[r²SCAN] KInSbH (space group R3m), neutral Sb vacancy, 52-atom cell: mean radial displacement of the defect's first coordination shell (positive outward) = -0.556 Å, maximum atomic displacement in the host lattice = 0.567 Å
[GGA-PBEsol] monoclinic Cs2SiH2F4 (space group C2/m, no. 12): mean atomic volume = 17.0 Å³/atom
[HSE06] hexagonal Al4MgSr (space group P6/mmm, no. 191) (remark: doubtful: it includes the strain energy of another functional's geometry): E_form = -0.15 eV/atom
[r²SCAN] tetragonal Al4Ni3Pt (space group I4/mmm, no. 139): average DOS within approximately ±0.2 eV of the Fermi level = 0.404 states/eV per atom
[LDA] rhombohedral AlCo2Fe2 (0001) (space group R-3m, no. 166), t_film = 12.4 Å: WF = 4.38 eV
[PET-OMat-S (machine-learned potential)] tetragonal ZrScS (space group P4/nmm, no. 129), antimony-on-scandium substitution, sublattice concentration 1/8: substitutional energy = 1.76 eV
[PBEsol+DMFT] monoclinic FeZr10Sb5 (space group C2, no. 5), neutral antimony vacancy defect (next to 2 Fe and 8 Zr), 32-atom supercell: max. long-lived d moment (PM state) = 0.919 μ_B, highest instantaneous on-site magnetic moment of the d electrons = 2.047 μ_B
[LDA] hexagonal Al6FeSi2 (10-10) (space group P-62m, no. 189), t_film = 17.3 Å: average DOS within approximately ±0.2 eV of the Fermi level = 0.291 states/eV per atom